{"compound": "Ga3NAs2", "space_group": "I-4m2, tetragonal", "system": "(001) biaxial strain, ε = +0.5%", "method": "DFT (PBEsol)", "lowest optical phonon at the zone centre (negative if imaginary) [cm⁻¹]": 64.74}
{"compound": "Mo2NbSb", "space_group": "P42/mmc, tetragonal", "method": "DFT (PBEsol)", "lowest optical phonon at the zone centre (negative if imaginary) [cm⁻¹]": 109.8, "resistivity from phonons at 300 K (in the basal plane) [μΩ cm]": 18.00, "resistivity from phonons at 300 K (along c) [μΩ cm]": 17.19, "electron-phonon coupling constant λ": 0.485, "electrons' mean free path at 300 K [nm]": 5.911}
{"compound": "InAl5N6", "space_group": "P3m1, trigonal", "method": "DFT (PBEsol)", "lowest optical phonon at the zone centre (negative if imaginary) [cm⁻¹]": 75.43, "mean lattice thermal conductivity at 300 K [W/(m K)]": 96.79, "lattice thermal conductivity across the c axis at 300 K [W/(m K)]": 130.3, "mean lattice thermal conductivity at 300 K with a single isotope of each element [W/(m K)]": 97.16}
{"compound": "CuNiGe3O8", "space_group": "Cm, monoclinic", "system": "(100) biaxial strain, ε = -2.25%", "method": "r2SCAN meta-GGA", "lowest optical phonon at the zone centre (negative if imaginary) [cm⁻¹]": 160.1}
{"compound": "Mg3GeN", "space_group": "Pm-3m", "method": "HSE06 hybrid DFT", "lowest optical phonon at the zone centre (negative if imaginary) [cm⁻¹]": 165.9}
{"compound": "Hf2SnS4Se2", "space_group": "P-3m1, trigonal", "method": "rVV10", "lowest optical phonon at the zone centre (negative if imaginary) [cm⁻¹]": 16.80}
{"compound": "chalcopyrite ZnGeAs2", "method": "WC", "lowest optical phonon at the zone centre (negative if imaginary) [cm⁻¹]": 62.42}
{"compound": "GaAl3As3Sb", "space_group": "P3m1, trigonal", "system": "(0001) biaxial strain, ε = -1.2%", "method": "PET-MAD-S 1.6 (machine-learned potential)", "lowest optical phonon at the zone centre (negative if imaginary) [cm⁻¹]": 47.59}
{"compound": "Mg2CdZnS4", "space_group": "Cm, monoclinic", "method": "r2SCAN meta-GGA", "lowest optical phonon at the zone centre (negative if imaginary) [cm⁻¹]": 54.54, "mean electronic relative permittivity": 4.521, "long-wavelength refractive index (mean over directions)": 2.126}
{"compound": "WOCl4", "space_group": "I4", "system": "+0.5% biaxial strain in the (001) plane", "method": "r2SCAN+rVV10", "lowest optical phonon at the zone centre (negative if imaginary) [cm⁻¹]": 82.60}
{"compound": "CsRbTeF6", "space_group": "P3, trigonal", "system": "(0001) biaxial strain, ε = +1%", "method": "r2SCAN meta-GGA", "lowest optical phonon at the zone centre (negative if imaginary) [cm⁻¹]": 40.14, "mean electronic relative permittivity": 2.346, "long-wavelength refractive index (mean over directions)": 1.532, "birefringence (extraordinary less ordinary index)": -0.052}
{"compound": "Tl2HSBr", "space_group": "P4mm, tetragonal", "system": "in the unit cell of Tl2HSI", "method": "DFT-LDA", "lowest optical phonon at the zone centre (negative if imaginary) [cm⁻¹]": -179.4}
{"compound": "Ba2Sc2P2C", "space_group": "I4/mmm, tetragonal", "method": "DFT (PBEsol)", "lowest optical phonon at the zone centre (negative if imaginary) [cm⁻¹]": 76.12}
{"compound": "InB3N3P", "space_group": "R3m, rhombohedral", "method": "HSE06 hybrid DFT", "lowest optical phonon at the zone centre (negative if imaginary) [cm⁻¹]": 101.6}
{"compound": "GeP", "space_group": "P-3m1, trigonal", "method": "rVV10", "lowest optical phonon at the zone centre (negative if imaginary) [cm⁻¹]": 66.41}
{"compound": "V4GaGe", "space_group": "P4/mmm", "method": "DFT (PBEsol)", "lowest optical phonon at the zone centre (negative if imaginary) [cm⁻¹]": 135.8}
{"compound": "MoNi2P2", "space_group": "P-3m1, trigonal", "method": "HSE06 hybrid DFT", "lowest optical phonon at the zone centre (negative if imaginary) [cm⁻¹]": 149.4}
{"compound": "Sc2NbZn", "space_group": "P4/mmm, tetragonal", "system": "-3.6% biaxial strain parallel to (100), zero out-of-plane strain", "method": "PET-OMat-S (machine-learned potential)", "lowest optical phonon at the zone centre (negative if imaginary) [cm⁻¹]": 125.8}
{"compound": "BiSb3", "space_group": "R-3m, rhombohedral", "method": "SevenNet-l3i5 (machine-learned potential)", "lowest optical phonon at the zone centre (negative if imaginary) [cm⁻¹]": 35.31}
{"compound": "Sn4O5", "space_group": "I4/m", "method": "MACE-MPA-0 (machine-learned potential)", "lowest optical phonon at the zone centre (negative if imaginary) [cm⁻¹]": -274.6}
{"compound": "Sr2SH2", "space_group": "I4/mmm", "method": "DFT (PBEsol)", "lowest optical phonon at the zone centre (negative if imaginary) [cm⁻¹]": 95.59, "mean electronic relative permittivity": 4.859, "long-wavelength refractive index (mean over directions)": 2.204, "birefringence (extraordinary less ordinary index)": 0.033}
{"compound": "L12 TaIr3", "space_group": "Pm-3m, cubic", "system": "at 2 GPa", "method": "DFT-LDA", "lowest optical phonon at the zone centre (negative if imaginary) [cm⁻¹]": 133.4}
{"compound": "ordered Mg0.8Zn0.2O", "space_group": "I4/m, tetragonal", "system": "(100) biaxial strain, ε = +0.5%", "method": "DFT (PBEsol)", "lowest optical phonon at the zone centre (negative if imaginary) [cm⁻¹]": 189.6, "mean lattice thermal conductivity at 300 K [W/(m K)]": 16.46, "lattice thermal conductivity across the c axis at 300 K [W/(m K)]": 16.33, "lattice thermal conductivity along the c axis at 300 K [W/(m K)]": 16.72, "mean lattice thermal conductivity at 300 K with a single isotope of each element [W/(m K)]": 16.93}
{"compound": "MgScPtCu", "space_group": "F-43m, cubic", "method": "PET-MAD-S 1.6 (machine-learned potential)", "lowest optical phonon at the zone centre (negative if imaginary) [cm⁻¹]": 98.68}
{"compound": "BaSr3Ni4Si4", "space_group": "I4mm", "system": "+0.75% biaxial strain in the (100) plane", "method": "r2SCAN meta-GGA", "lowest optical phonon at the zone centre (negative if imaginary) [cm⁻¹]": 71.19}
{"compound": "Ba2CaO3", "space_group": "C2/c", "system": "+2.4% shear strain between [001] and [010]", "method": "DFT (PBEsol)", "lowest optical phonon at the zone centre (negative if imaginary) [cm⁻¹]": 43.78, "mean electronic relative permittivity": 4.070, "long-wavelength refractive index (mean over directions)": 2.018}
{"compound": "Ca2Au2PSb", "space_group": "P3m1, trigonal", "system": "at 3 GPa", "method": "r2SCAN meta-GGA", "lowest optical phonon at the zone centre (negative if imaginary) [cm⁻¹]": 56.72}
{"compound": "YAsV2O8", "space_group": "I-4m2, tetragonal", "method": "PET-OMat-S (machine-learned potential)", "lowest optical phonon at the zone centre (negative if imaginary) [cm⁻¹]": -218.9}
{"compound": "3R-MoSe2", "space_group": "R3m", "system": "-1% uniaxial strain along [11-20]", "method": "r2SCAN+D3(BJ)", "lowest optical phonon at the zone centre (negative if imaginary) [cm⁻¹]": 171.2}
{"compound": "CaPd2P4", "space_group": "I4/mmm, tetragonal", "system": "in the unit cell of BaPd2P4", "method": "DFT (PBEsol)", "lowest optical phonon at the zone centre (negative if imaginary) [cm⁻¹]": 24.30}
{"compound": "ZrSn2S4Se2", "space_group": "P3m1", "system": "at 3 GPa", "method": "rVV10", "lowest optical phonon at the zone centre (negative if imaginary) [cm⁻¹]": 30.22}
{"compound": "Mg4LaZn", "space_group": "P4/mmm, tetragonal", "method": "DFT (PBEsol)", "lowest optical phonon at the zone centre (negative if imaginary) [cm⁻¹]": 69.47}